We ran ωB97M-V/SMD//B3LYP-D4 on the second transition state in the aqueous cleavage of the Si-C bond of SiF3-CH2Cl (a cluster model of a low-k film, as made or after a plasma) by HF (3 further explicit waters, etchant at 1 mol/L, associative path; at this point: Si-C breaks and H transfer) and found that its Si-C WBO (bond to leaving group) is 0.30, its partial charge on the central Si from IAO population analysis is 1.99 e and its intrinsic atomic orbital (IAO) charge of the departing carbon is -0.72 e.
We ran optB88-vdW//rev-vdW-DF2 on the reaction MoH2Cp2* → MoHCp2* + H* on Mo(321) precovered with 6.6 CO per nm² (slab cell with a surface area of 1.67 nm²) (remark: the same calculation in rev-vdW-DF2 missed its lab check on clean surfaces' barriers; an adsorbate's ring lies on the surface, and has nearly left its metal) and found that its activation energy (E_a) relative to the adsorbed reactant state is 0.58 eV.
When the reaction SiH3CH3* → CH3* + SiH3* on Co/Si-terminated CoSi(100) precovered with 6.8 CH3 per nm² (slab cell with a surface area of 1.17 nm²) is calculated with optB88-vdW//rev-vdW-DF2 (remark: the same calculation in rev-vdW-DF2 missed its lab check on clean surfaces' barriers; the layer rearranges into a higher form than its reference, and a lower one may exist; the clean surface was searched harder than the layer; the clean surface's value is doubtful), the transition-state destabilisation relative to the clean surface, both energies referenced to the gas (positive = less stable) is 1.22 eV.
We ran LAK on r2SCAN geometries on an In atom (bonded to 6 O; 3.84 Å from the defect) at an O vacancy holding one H (charge +1; as H on metal; the missing O was bonded to 3 In and 1 Ga; nearest metals Ga at 1.9 Å, In at 2.3 Å, In at 2.6 Å, In at 2.7 Å and Ga at 3.6 Å) in amorphous oxide of In and Ga in the atomic ratio 1:1 (remark: such values missed their lab check, which had only other elements; a learned potential made the glass) and found that its QCC C_Q for In-115 is 217 MHz.
When substitutional N (N_Si) in the off-centre configuration in hexagonal NbSi2 in No. 180 is calculated with r2SCAN meta-GGA, the relaxation volume in a 243-site supercell is 1.7 Å³, the distance from the point-defect atom to the closest silicon atom is 1.78 Å, the displacement of the N defect atom from its site center is 1.23 Å and the Bader charge on the N point-defect atom is -1.76 e.
When a C atom (bonded to 3 H and C; one of 3 alike) of intact adsorbed tBuCOOH on surface-hydroxylated m-ZrO2(-111) (4.5 OH_br/nm²) (adsorbate coverage of 0.75 per nm²) is calculated with HSE06 ΔSCF on r2SCAN+rVV10 geometries (remark: not checked against measurements; at best metastable, as a reacted form is lower), the core-level C 1s binding-energy shift (relative to C bonded to 3 H and C in gaseous tBuCOOH, a mean over 3 such atoms) is -0.41 eV.
When a free-standing (001) film of 6 cation layers cut from polar orthorhombic (Pca21) ZrO2 (polar axis c, 1×2 cell, with 2 × (OH⁻ added on the positive face and H⁺ added on the negative face), doped with 1 Nb for Zr and 1 N for O per 53 Å² cell, dopants in the middle layers) is calculated with LDA on r2SCAN+rVV10 geometries (remark: not checked against measurements), the Nb incorporation energy from monoclinic NbON with monoclinic ZrO2 formed is 0.592 eV per Nb.
We ran r2SCAN+rVV10 on a shorted capacitor of polar (Pca21) HfO2 (001) between Ru(0001) electrodes (8 cation planes thick, hcp Ru strained to fit the film, abrupt single-domain model, polarization counted from cubic fluorite, polarized from bottom to top, with one O moved from the film's outermost layer into the electrode at the top interface, one per 79 Å², neutral cell) (remark: not checked against measurements; the electrode is strained by up to 6.4%) and found that its post-relaxation distance from the vacant lattice site to the closest Ru is 2.24 Å, its post-relaxation distance from the vacant lattice site to the closest O is 2.05 Å, its post-relaxation distance from the vacant lattice site to the closest Hf is 1.97 Å and its optimized distance between the moved O and the nearest Ru atom is 1.90 Å.